triclinic AgPbF$_{6}$ in #2, anion: F by DFT (r2SCAN) => hydrolysis energy (forming HF) -1.84 eV per H₂O